DFT results

At the SevenNet-l3i5 (machine-learned potential) level, Fe2 Mn5 Ni7 [No. 123] (remark: doubtful: the cell is unstable against strain in DFT) shows a Hill-averaged shear modulus G_H of 53.95 GPa, a Hill Young's modulus E_H of 147.6 GPa, an elastic constant C11 of 203.1 GPa, an elastic constant C12 of 180.3 GPa, an elastic constant C13 of 170.2 GPa and an elastic constant C33 of 222.7 GPa.
According to PBEsol, Ir1 Sb1 Te1 [No. 31] (lattice fixed to that of IrAsTe) has a Hill-averaged shear modulus G_H of 83.51 GPa, a Hill Young's modulus E_H of 222.7 GPa, a ν (Hill average) of 0.334, an aggregate compressional wave velocity V_P of 5.277 km s⁻¹ and a polycrystalline shear wave velocity of 2.637 km s⁻¹.
At the PBEsol level, Li1 O3 U1 [No. 167] shows a Hill-averaged shear modulus G_H of 57.62 GPa, a Hill Young's modulus E_H of 150.0 GPa, an elastic constant C11 of 203.6 GPa, an elastic constant C12 of 89.63 GPa, an elastic constant C13 of 94.08 GPa and an elastic constant C33 of 175.2 GPa.
According to r2SCAN+D3(BJ), ordered ZrI₂.₅Cl₀.₅ [No. 38] has a Hill-averaged shear modulus G_H of 7.42 GPa, a Hill Young's modulus E_H of 18.32 GPa and a ν (Hill average) of 0.235.